We ran PET-MAD-S 1.6 (machine-learned potential) on NaIF (I4/mmm) and found that its mean atomic volume is 23.8 Å³/atom.